First-principles data

LDA predicts that the (010) surface of InAlS2 [Ima2] (4.5 Å film) has an E_vac − E_VBM of 5.49 eV.

HSE12 predicts that the (10-10) CrKS2 surface [P-3m1] (9.3 Å thick) has an E_vac − E_VBM of 5.15 eV.

rVV10 gives a sheet of H3OBr [R3m] (1 layer) (remark: doubtful) an E_vac − E_VBM of 7.73 eV.

HSE06 gives the (100) Tl2CaBr4 surface [C2/m] (6.1 Å thick) an E_vac − E_VBM of 6.84 eV.